First-principles data

* NiCo2Ge2 in Pmma, In substituting for Ge (9-fold site), 1 in 12: DFT (LDA) (remark: doubtful: it includes the strain energy of another functional's geometry) substitution energy 1.02 eV
* tetragonal VIr, lead replacing iridium, 1 of 16 replaced: hybrid DFT (HSE06) substitution energy 1.67 eV
* Be₃CdZn₂Te₆ in P3m1, trigonal, bromine replacing tellurium (site 2 of 6), 1 of 24 replaced: PET-OMat-S (machine-learned potential) substitution energy 0.37 eV
* Ga₃Al₂N₂As₃ in Cm, monoclinic, lead replacing aluminum (next to 2 N), 1 of 8 replaced: GAM (remark: doubtful: it includes the strain energy of another functional's geometry) substitution energy 0.65 eV